DFT results

- As1 B12 P1 [R3m], neutral boron vacancy (V_B) (site 3 of 4), 56-atom cell, from the pure elements: r2SCAN+D3(BJ) (remark: doubtful: it includes the strain energy of another functional's geometry) ΔE_f 5.20 eV
- Nb1 O10 Sb3 [Cm]: GGA-PBEsol ΔH_f -1.58 eV per atom
- half-Heusler LiInSn, (110) face, 7.1 Å film: GGA-PBE work function φ 3.90 eV
- HfSeTe [P3m1], sheet, 3 layers: vdW-DF-C09 (remark: doubtful) work function φ 4.97 eV
- Ti-Mo compound TiMo [P2_1/m], (001) face, 20.2 Å film: EAM (force field) E_surf 1.68 J m⁻²
- C2 Hf3 N4 Ti3 [Cm], neutral hafnium vacancy (V_Hf) (next to 3 C and 3 N), 36-atom cell, from the pure elements: r²SCAN ΔE_f 4.65 eV
- Ge1 N4 Si2 [P2_1/m], (010) face, 4.4 Å film: HSE03 computed E_g 1.53 eV
- C1 Ge1 Pb1 Si1 [P3m1], (11-20) face, 7.6 Å film: r²SCAN (remark: doubtful: it includes the strain energy of another functional's geometry) E_surf 0.84 J m⁻²
- cesium potassium chloride CsK5Cl6 [C2/m], tellurium atom occupying a chlorine lattice site (Te_Cl) (next to 6 K), 8.33% Te: HSE06@PBE (remark: doubtful) computed maximum bandgap in the neighbourhood of the Fermi energy 2.775 eV, net μ_spin per cell 1 μB, largest atomic spin magnetic moment 0.351 μB
- HfB2 [P-3m1], La substituting for Hf, 1 in 18: GGA-PBE DOS near E_F (about ±0.4 eV) 0.075 states/eV per atom
- Zr-Zn compound Zr2Zn [I4/mmm], (100) face, 4.9 Å film: LDA (remark: doubtful: it includes the strain energy of another functional's geometry) E_surf 1.94 J m⁻²
- titanium nickel germanide TiNiGe2 [Pmn2_1]: PET-OMat-S (machine-learned potential) (remark: without LO-TO splitting) ω_max(Γ) 294 cm-1
- lanthanum zinc oxide La3ZnO4 [P-43m]: GGA-PBE ΔH_f -2.49 eV per atom
- A-type yttrium sesquioxide [P-3m1]: GGA-PBEsol harmonic average of the effective mass of holes over crystal directions 0.886 m_0
- NbMoW2Se8 [Pmm2]: PET-OMat-S (machine-learned potential) (remark: doubtful: it includes the strain energy of another functional's geometry) ΔH_f -0.64 eV per atom
- aluminum orthotantalate [Cmmm]: HSE06@PBE computed E_g 3.76 eV
- calcium copper oxide CaCuO2 [P4/mmm], neutral oxygen vacancy (V_O), 32-atom cell: GGA-PBE maximum atomic displacement in the host lattice 0.150 Å
- AlGa3Sb2Bi2 [C2]: PET-OMat-S+D3(BJ) (machine-learned potential) ΔH_f 0.03 eV per atom
- Cd5 Se2 Te3 [I-4m2], (100) face, 6.7 Å film: PBEsol+D3 ionization energy 5.31 eV
- nickel [Fm-3m], (111) face, 4.1 Å film: LDA total magnetic moment per atom 0.70 μB per atom
- Rh-Cu-Pd compound Rh3CuPd2 [P-62m]: GGA-PBE mass density 11.32 g/cm3, average nearest-neighbour interatomic distance 2.691 Å, a-axis lattice constant 4.700 Å, c-axis lattice parameter 4.486 Å, average distance from Cu to its 12 nearest neighbors 2.718 Å, average distance from Pd to its 12 nearest neighbors 2.729 Å
- hafnium niobium sulfide Hf3NbS8 [P2/m]: PBE+D3(BJ) DOS near E_F (about ±0.4 eV) 0.241 states/eV per atom
- Cr-Co compound CrCo [P4/mmm]: GGA-PBEsol atomic volume 10.4 Å^3/atom
- Pb6 Se1 Te5 [P-3m1], (10-10) face, 3.9 Å film: HSE06@PBE computed E_g 0.91 eV
- scandium indium gallium oxide Sc2InGaO6 [R3], cadmium atom occupying a gallium lattice site (Cd_Ga), 1 in 4: GGA-PBE a-axis lattice constant 5.373 Å, c-axis lattice parameter 14.51 Å, mean dopant–neighbour distance over the 6 closest atoms 2.270 Å, volumetric strain based on volume per atom 2.520 %
- CoPdNi [P3m1]: MACE-MPA-0 (machine-learned potential) Voigt–Reuss–Hill shear modulus 87.51 GPa, Young's modulus E in the Hill approximation 227.3 GPa, elastic stiffness c11 319.7 GPa, elastic stiffness c12 139.2 GPa, elastic stiffness c13 105.9 GPa, elastic stiffness c33 351.6 GPa
- Fe-Co-Pt compound Fe7Co5Pt2 [Cmmm]: GGA-PBE total magnetic moment per atom 2.09 μB per atom
- S1 Se1 Zr1, nanosheet: GFN1-xTB (tight binding) (remark: doubtful: the cell and its end members may not have kept one structure) alloy formation energy referenced to the corresponding ZrS2 and ZrSe2 sheets -20.84 meV atom⁻¹
- lithium mercury phosphide LiHgP [R3m], neutral lithium vacancy (V_Li), under +3% of biaxial strain in the (111) plane, 24-atom cell, from the pure elements: PBEsol+D3(BJ) (remark: doubtful: it includes the strain energy of another functional's geometry) ΔE_f 1.96 eV
- zinc tin bromide ZnSnBr6, nanosheet: HSEsol computed maximum bandgap in the neighbourhood of the Fermi energy 3.033 eV, computed E_gap (HOMO-LUMO) 3.033 eV
- S2 Se2 Si1 Sn1, nanosheet: HSE (remark: doubtful) ionization energy 6.28 eV
- B4 magnesium monoxide, (10-10) face, 11.4 Å film: MS2 ionization energy 5.47 eV [measured: MgO (Fm-3m): ionisation energy 6.7 eV (MIES)]